DFT results

magnesium acetylide, (110) surface slab, roughly 14 angstroms thick by HSEsol → computed minimum direct band gap 3.463 eV
AgAs4CuNa10 [P2/m] by PET-OMat-S (machine-learned potential) → bulk modulus 25 GPa
(0001)-oriented Ag4CuS2 surface [R-3m], 14.2 Å slab by DFT (PBEsol) → vacuum work function 4.59 eV
Ca2GaMg3 [R-3m], Zn-on-Ga substitution (Zn_Ga), substitution level 1/4 by PET-MAD-S 1.6 (machine-learned potential) → ΔE_sub 0.34 eV
(100)-oriented AsCdK surface [P4/nmm], 11.3 Å slab by DFT (PBEsol) → ionization potential 3.37 eV
copper aluminum ditelluride [Fdd2] by r2SCAN meta-GGA → harmonic average of the effective mass of holes over crystal directions 0.324 m_e
S6TiZr2 [P-3m1], neutral Zr vacancy (V_Zr), 36-atom cell, chemical potentials of the pure elements by BEEF-vdW (remark: doubtful: it includes the strain energy of another functional's geometry) → E_f 8.75 eV
LaS2Y [R-3m] by OFR2 → computed bandgap energy 0.00 eV
Ge3Ni6Pt2Si5 [Pm], neutral Si vacancy (V_Si) (site 4 of 5), 32-atom cell, chemical potentials of the pure elements by DFT-LDA (remark: doubtful: it includes the strain energy of another functional's geometry) → E_f 2.71 eV
(11-20)-oriented Br6SnZr surface [R-3], 17.1 Å slab by r2SCAN+D3(BJ)-ATM → computed bandgap energy 1.89 eV
(11-20)-oriented CdGeO6Te surface [P312], 10.1 Å slab by mBEEF (remark: doubtful: it includes the strain energy of another functional's geometry) → surface energy γ 1.32 J m-2
SnGe2 [Imma], (110) surface, 8.0 Å film, hydrogen-capped by r2SCAN+rVV10 → electron affinity (EA) 3.34 eV
Cs2KRbTe6 [Cm] by PET-OMAD-S (machine-learned potential) → transverse acoustic velocity vT in polycrystalline form 1.310 km/s, Debye temperature from elastic constants 126.8 K
AgF4La [P4/mmm] by HSE06 hybrid DFT → computed bandgap energy 4.90 eV
CuGaIrPd [F-43m] by PET-OMat-S (machine-learned potential) → bulk modulus 192 GPa
Ge4Y3 [Cmcm] by DFT (PBEsol) → near-Fermi-level density of states (DOS, window half-width ≈ 0.4 eV) 0.344 states/eV per atom
ω-titanium, substitutional Sr atom (Sr_Ti) (11-fold site), substitution level 1/36 by r2SCAN meta-GGA → unit cell dimension a 4.598 angstrom, unit-cell parameter c 2.851 angstrom, mean distance between the dopant and its 11 nearest neighbours 2.987 angstrom, change in average atomic volume 2.285 %
HgSe2Tl2 [Pbam] by r2SCAN meta-GGA → computed bandgap energy 0.89 eV
Ba2N2Ni [I4/mmm] by N12-SX → net magnetization 0.40 μB per atom
(010)-oriented nickel tungstate surface [P21/c], 7.0 Å slab by PET-OMat-S (machine-learned potential) → surface energy γ 0.94 J m-2
Cu2InMn [Fm-3m] by SCAN+rVV10 → net magnetization 1.00 μB per atom; vs lab value: saturation moment per atom = 0.988 μB (L2_1)
ordered In0.5Ga0.5Se [Pmma] by HSE06+D3 → electron effective mass 0.15 m_e
Co2NiTa [I-4m2] by vdW-DF-cx → near-Fermi-level density of states (DOS, window half-width ≈ 0.2 eV) 0.925 states/eV per atom, mean carrier speed at the Fermi energy 2.062 10⁵ m/s, spin polarization near the Fermi level -43.98 %, highest spin moment of any atom 0.738 Bohr magnetons
Ni9In2Sn [P4/mmm], Zn substituting for Ni (site 1 of 4), 1 in 36 by MACE-MPA-0 (machine-learned potential) → ΔE_sub 0.12 eV